Calculated properties

Compound & Symmetry & System & Functional & Remark & Result & measured \\
\hline
Cu3Pt & R-3m & - & optB86b-vdW & - & density of states within about 0.2 eV of the Fermi level 0.413 states/eV per atom; mean Fermi velocity 6.835 10⁵ m/s & - \\
Pt5Ag & P4/mmm & - & MACE-MPA-0 (machine-learned potential) & - & energy of formation 0.01 eV per atom & - \\
Y4HfZrN6 & C2/m & - & r²SCAN & - & lattice constant a 5.829 Å; lattice constant b 10.14 Å; lattice constant c 5.829 Å; density 7.267 g/cm³; mean distance to the nearest neighbour 2.326 Å; β of the conventional cell 109.8 ° & - \\
Ni2TaZr3 & Fmm2 & - & EAM (force field) & - & lowest optical phonon at the zone centre (negative if imaginary) 102.3 cm⁻¹ & - \\
In2GeBr2I2 & C2/m & - & GGA-PBEsol & - & bulk modulus 20 GPa & - \\
Te2AsPCl2 & Pm & - & PBEsol+D3 & - & energy of mixing from TeAsCl and TePCl in the P3m1 structure 2.525 meV/atom & - \\
Hg4Zn2STe5 & P3m1 & - & Stillinger-Weber (force field) & - & shear modulus (Hill average) 17.42 GPa; Young's modulus (Hill average) 46.76 GPa; elastic constant C11 75.28 GPa; elastic constant C12 38.17 GPa; elastic constant C13 35.22 GPa; elastic constant C33 77.24 GPa & - \\
Al3CuAg2 & P3m1 & - & r²SCAN & - & density of states within about 0.2 eV of the Fermi level 0.258 states/eV per atom; Drude plasma energy (mean over directions) 6.739 eV; Drude plasma energy (in the basal plane) 6.976 eV; Drude plasma energy (along c) 6.237 eV; resistivity times mean free path, ρλ (mean over directions) 11.38 10⁻¹⁶ Ω m²; resistivity times mean free path, ρλ (in the basal plane) 10.34 10⁻¹⁶ Ω m² & - \\
In4Co4BiSb3 & P-43m & - & r²SCAN & - & density 8.879 g/cm³; mean distance to the nearest neighbour 2.658 Å; lattice constant a 6.192 Å; mean distance from the Co site to its 8 nearest neighbours 2.682 Å & - \\
AgTiB & Cmcm & -1.2% biaxial strain in the (100) plane & AM05 & - & density of states within about 0.2 eV of the Fermi level 0.393 states/eV per atom & - \\
CaO2 & Cmcm & on the lattice of SrO2 & WC & - & calculated smallest direct gap 2.939 eV & - \\
CsH2I & Pmmn & - & GGA-PBEsol & - & volume 29.7 Å³ per atom & - \\
Al2Pt4TiSc & P4/mmm & - & BLYP & - & volume 16.7 Å³ per atom & - \\
Sc2Co & I4/mcm & - & GGA-PBEsol & - & density of states within about 0.4 eV of the Fermi level 1.150 states/eV per atom & - \\
ordered SnS1.75Te0.25 & R3m & - & DFT-LDA & - & volume 23.5 Å³ per atom & - \\
Hf2Ta2GeSi & P4mm & - & HSE & without LO-TO splitting & top optical phonon 397 cm⁻¹ & - \\
4H-ZnS & P63mc & - & HSE & - & lattice constant a 3.836 Å; lattice constant c 12.55 Å; density 4.048 g/cm³; mean distance to the nearest neighbour 2.350 Å; shortest distance from Zn to its first shell of neighbours 2.349 Å; longest distance from Zn to its first shell of neighbours 2.354 Å & a = 3.82, c = 12.48 Å (4H); ZnS (phase not stated): density 3980 kg/m³ (298 K) \\
Zn6Te5S & Cm & - & r²SCAN+D3(BJ) & - & mean distance from Te to its 4 nearest neighbours 2.673 Å; mean distance from S to its 4 nearest neighbours 2.384 Å & - \\
Mg2HgZnTe4 & Pmm2 & - & GGA-PBEsol & - & energy of formation -0.53 eV per atom & - \\
Mg4NbPN6 & Cm & - & LAK & - & calculated smallest direct gap 2.994 eV & - \\
half-Heusler LiMgSb & F-43m & - & PET-OMAD-S (machine-learned potential) & without LO-TO splitting & top optical phonon 273 cm⁻¹ & - \\
Al3AgAs2Se2 & P-4m2 & - & GGA-PBEsol & - & hole mass (harmonic mean over directions) 0.304 m_e; shear modulus (Hill average) 25.72 GPa; Young's modulus (Hill average) 68.32 GPa; elastic constant C11 112.0 GPa; elastic constant C12 32.51 GPa & - \\
ordered Ga0.5Al0.5N & R-3m & at 8 GPa & HSE & - & calculated smallest direct gap 4.611 eV & - \\
ZnCuPtHf & F-43m & on the lattice of TaPtCuZn & HSE & - & density of states within about 0.2 eV of the Fermi level 0.446 states/eV per atom; mean Fermi velocity 5.728 10⁵ m/s & - \\